First-principles data

[RPBE ΔSCF on r2SCAN+rVV10 geometries] clean Ir(111), surface Ir atom (bonded to 9 Ir, and to N and Ti of the adsorbate; 0.2 Å above the adsorbate-free surface's top heavy atom) beside the adsorbed product of the step Ti(NMe2)3* → Ti(NMe2)2* + NMe2* (earlier: Ti(NMe2)4 dissociates at its bond to NMe2), coverage 0.98 per nm² (remark: its lab check passed, but had no case like this; the product may have lower forms): Ir 4f7/2 BE (vs. EF, one-point calibration to experiment) = 60.72 eV, Ir 4f7/2 chemical shift referenced to the substrate's own Ir 4f7/2 line = -0.09 eV